Ge in Si(001) (strain −1%, Δμ_Cl = −0.03 eV)
functional: VASP (PBE)
γ: 0.359 J/m²
mean value of the surface stress: 0.199 N/m
margin to a phase boundary: 0.82 eV
segregation energy E_seg: -0.0507 eV